DFT results

Calculations on the gas-phase reaction Nb(N(CH3)2)5 → NbH(N(CH3)2)4 + CH3NCH2 with CCSD(T)//PBE0-D3(BJ) (remark: not checked against measurements) yield a heat of reaction, ΔH, at 298 K of 159.0 kJ mol⁻¹.
Calculations on a Ga atom (bonded to 4 O; 3.82 Å from the defect) at interstitial H (charge -1; as H on metal; nearest metals In at 1.7 Å, In at 3.0 Å, Ga at 3.2 Å, In at 3.3 Å and Zn at 3.6 Å) in low-density amorphous InGaZnO₄ (4.75 g/cm³) with LAK on r2SCAN geometries (remark: such values missed their lab check; a learned potential made the glass; usually not the lowest form at this charge) yield a NQCC C_Q for Ga-71 of 14.6 MHz.
With PBEsol ΔSCF on HSE06 geometries, we obtain for a Si atom (bonded to 3 O at 1.64 Å and 1 Ge at 2.46 Å; 1.4 Å into the amorphous SiO2 from the interface) in a stack of film of SiO₂ on (001) Si₀.₅Ge₀.₅ fully strained to Si (remark: atoms' shifts narrowly missed their lab check; one small model of the interface; the alloy is an ordered stand-in; the frozen core made Si's shifts 12% too large in test molecules; includes this model's interface dipole) a Si 2p chemical shift from the average binding energy in the bulk-like region of the Si₀.₅Ge₀.₅ of 2.81 eV, an initial-state contribution to the Si 2p core-level shift relative to the mean line inside the Si₀.₅Ge₀.₅ of 1.65 eV and a core-hole screening contribution to the Si 2p shift with respect to the average line in the interior of the Si₀.₅Ge₀.₅ of 1.16 eV.
With PBEsol + Landauer transport, we obtain for N at a (101̄2)[12̄10] STGB in hcp Ru (interstitial site, solute coverage 1.46 atoms/nm²) (remark: the same calculation in r2SCAN missed its lab check on pure metals' clean boundaries; may not be converged) a solute-induced increase in specific grain boundary resistance of -0.035 fΩ m², a specific resistance of 0.509 fΩ m², an average electron reflection coefficient of 46.9 % and a conductance per area from the Landauer formula of 0.9212 ×10¹⁵ S/m².
With PBE0-D3(BJ)/SMD//B3LYP-D4 with no outer waters and a literature proton hydration energy, we obtain for [Pt(H₂O)₄]²⁺(aq) ⇌ [Pt(OH)(H₂O)₃]⁺(aq) + H⁺(aq) (remark: the same calculation in ωB97M-V/SMD missed its lab check; the method's mean absolute error on like measurements is 4.1 log units) an acid dissociation exponent at 25 °C of -1.1.
With DFT-r2SCAN, we obtain for B on Si's site next to interstitial Na in alpha-quartz SiO2 in P3221 (charge 0, C1 symmetry, local vibrational mode: the 3rd highest of 3, in a phonon gap) (remark: its lab check passed, but had no case like this; may lie within the host's longitudinal optical band) a Δω_harm (¹¹B→¹⁰B at defect B) of 28.3 cm-1 and an isotopic shift of the harmonic frequency on replacing a neighboring ²⁸Si with ³⁰Si of -3.1 cm-1.
With DFT-PBEsol, we obtain for Si randomly substituted for Mo in cubic Mo in Im3̄m (6.0 defects per 100 lattice sites) a minimum interatomic distance r_min for Si-Si pairs of 2.78 Å, a minimum Si–Mo nearest-neighbor distance of 2.61 Å and a minimum interatomic distance r_min for Mo-Mo pairs of 2.60 Å.
With r2SCAN+rVV10//rev-vdW-DF2, we obtain for the CH₂CH₂CH₂CHCH ring adsorbed on Ni/Si-terminated NiSi(111) (remark: the same calculation in rev-vdW-DF2 missed its lab check) an adsorption energy, with more negative values meaning stronger binding of -1.97 eV and a formation energy referenced to gas-phase CH₄ and H₂ of 3.46 eV.
With harmonic transition-state theory on rev-vdW-DF2, we obtain for BH₂* dissociation to BH* + H* at the (111) surface of iridium (remark: this method missed its lab check on barriers) a log₁₀ of the forward rate constant kf (s⁻¹) at 200 °C of 13.0, a log₁₀ of the forward rate constant kf (s⁻¹) at 300 °C of 13.0, a log₁₀ of the forward rate constant kf (s⁻¹) at 400 °C of 13.1 and a log₁₀(k_−1/s⁻¹), reverse step, per site with θ = 1 for each reacting adsorbate, T = 300 °C of 9.0.
With rev-vdW-DF2//r2SCAN+rVV10, we obtain for the reaction O(surface) + 2 HF(g) → 2 F(surface) + H2O(g) on initially bare amorphous Al2O3, after replacing 7.2 O per nm² by 2 F each (1.11 nm² cell) (remark: not checked against measurements; a rebuilt layer, which a real surface needn't reach; one patch of a glass that a learned potential made; the slab may be too thin) a mean energy of reaction for building up this coverage from zero of -1.80 eV and an average ΔE of reaction over the coverage range from 5.4 per nm² to the present coverage of -1.37 eV.
Calculations on the gas-phase reaction Cl2 → 2 Cl with CCSD(T)//PBE0-D3(BJ) (remark: not checked against measurements) yield a heat of reaction, ΔH, at 298 K of 229.3 kJ mol⁻¹.
With ωB97X-D3(BJ), we obtain for gaseous RhCp(PF3)⁺ (doublet, cation of: (cyclopentadienyl)(trifluorophosphine)rhodium) a shortest centre–ligand Rh–C bond distance of 2.142 Å, a longest Rh–C distance from the central atom to a ligand of 2.255 Å, a rhodium–phosphorus distance of 2.234 Å and a ∠(Cp_cent–Rh–P) of 127 degrees.
With r2SCAN with HSE06 band edges, we obtain for carbon-site indium (In_C) in 4H-SiC in P6₃mc (at the 2b Wyckoff position with 4 Si nearest neighbours, average distance 1.88 Å) (remark: this method missed its lab check on levels) a ZPL for capture of a valence-band hole (initial charge state -1) of 2.22 eV, a Franck–Condon shift for hole capture at charge -1 of 0.31 eV, a mean phonon energy Eph for capture of a hole by the -1 charge state of 82 meV, a Huang–Rhys factor S (lower bound, hole capture, q = -1) of 3.8, a classical barrier for nonradiative hole capture in charge state -1 of 2.92 eV and a full width at half maximum of the emission band at 300 K for hole capture at charge -1 of 0.39 eV.
With HSE06 on r2SCAN+rVV10 geometries, we obtain for antipolar Pbca HfO₂ co-doped with 3.12% Sc on the cation sublattice and 1.56% F on the anion sublattice (cell and ions relaxed to zero stress, single Hf₃₁ScO₆₃F SQS cell) (remark: not checked against measurements) a calculated Eg (counting any defect levels) of 6.0 eV.
Calculations on a magnesium–vacancy defect pair (Mg_In–V_O) in bixbyite In₂O₃ in Ia3̄ (most stable geometry for each charge state) with DFT-HSE06 (remark: the supercell may bias an open shell's anisotropy; not checked against measurements) yield a shift of the defect formation energy on -1.5% hydrostatic volume change, q = +2, Fermi level pinned at the valence band maximum of -27 meV, a shift of the defect formation energy on +1.5% hydrostatic volume change, q = +2, Fermi level pinned at the valence band maximum of 10 meV, a formation energy relative to the unstrained crystal at -2% biaxial strain in the (001) plane, most stable orientation, defect charge +2, Fermi energy at the valence band edge of -122 meV, a formation energy relative to the unstrained crystal at +2% biaxial strain in the (001) plane, most stable orientation, defect charge +2, Fermi energy at the valence band edge of -14 meV, a strain-induced shift in formation energy for the lowest-energy defect orientation, uniaxial stress along [110], -1% strain, q = +2, EF = E_VBM of -50 meV and a strain-induced shift in formation energy for the lowest-energy defect orientation, uniaxial stress along [110], +1% strain, q = +2, EF = E_VBM of -31 meV.
With CCSD(T)//ωB97X-D3(BJ), we obtain for dissociative electron capture by gaseous RhCl(PF₃) to give Rh(PF₃) + Cl⁻ (remark: not checked against measurements; a ground state's spin is unsure) a thermodynamic threshold energy at 0 K of -0.39 eV.
With PBE0-D3(BJ), we obtain for gaseous Ta(OH)2 (remark: a ground state's spin is unsure) a molecular dipole moment of 1.31 D, a HOMO eigenvalue of -5.10 eV, a calculated ε_LUMO − ε_HOMO of 3.32 eV, a vibrational zero-point energy of 67.2 kJ mol⁻¹, a standard-state entropy at 298 K of 300 J/(mol K) and a harmonic frequency of the mode with the highest IR intensity of 4015 cm-1.
Calculations on NO on the (0001) surface of cobalt with RPBE//rev-vdW-DF2 (remark: the same calculation in rev-vdW-DF2 missed its lab check) yield an adsorption energy, with more negative values meaning stronger binding of -1.91 eV and a reaction energy to form it from the gases NH₃, H₂O and H₂ of 2.18 eV.
With r2SCAN with semicore states, we obtain for an O atom (bonded to 1 In and 3 Ga at 1.88 to 2.33 Å) in amorphous In-Ga oxide (In:Ga = 1:1) (defect-free, quenched sample 4) (remark: such values missed their lab check; a learned potential made the glass; the sign means little, as η is near 1) a ¹⁷O quadrupolar coupling constant C_Q of -3.21 MHz.
With PBE0-D3(BJ)//ωB97X-D3(BJ), we obtain for the gas-phase dissociation TeH(SMe) → TeH + SMe (remark: not checked against measurements) a ΔE_diss(0 K) of 2.08 eV.
Calculations on Mn on Si's site in diamond cubic Si in Fd-3m (in its lowest form at each charge) with DFT-r2SCAN yield a lowest principal elastic dipole moment at charge 0 (positive sign: defect expands the lattice) of -0.7 eV, a P2 (q = 0), elastic dipole tensor eigenvalue with P1 ≤ P2 ≤ P3 (positive for expansion) of -0.7 eV and a largest eigenvalue of the defect force-dipole tensor at charge 0 (positive when the defect expands the lattice) of 6.7 eV.
With r2SCAN+rVV10, we obtain for the reaction HF(g) → HF(surface, split or whole) on hydroxylated rutile SnO2(110), with 4.7 terminal OH and 4.7 bridging OH per nm², after adsorbing 3.1 HF per nm² (1.29 nm² supercell) (remark: not checked against measurements; sensitive to the slab's thickness) a mean energy of reaction for building up this coverage from zero of -1.06 eV and an average ΔE of reaction over the coverage range from 1.6 per nm² to the present coverage of -1.11 eV.
With ωB97M-V/SMD//B3LYP-D4, we obtain for the first intermediate in the aqueous cleavage of the Si-As bond of SiH2(OH)-AsH2 (a cluster model of arsenic-doped silicon) by OH⁻ (3 further explicit waters, etchant at 1 mol/L, associative path; at this point: adduct) a Si-As Wiberg bond order (bond to the leaving group) of 0.58, a central Si atomic charge (IAO) of 1.16 e and a leaving As atom charge (IAO) of -0.43 e.
Calculations on the removal of one surface atom as SiBr3(g) on initially bare Si0.5Ge0.5(100), with buckled dimers (p(2×2)), after adsorbing 9.8 Br per nm² (1.23 nm² supercell) with HSE06//r2SCAN+rVV10 (remark: not checked against measurements; a rebuilt layer, which a real surface needn't reach; an upper bound; one random arrangement of the alloy) yield a removal energy of the most easily removed site found, with surface species providing any ligands of 1.32 eV.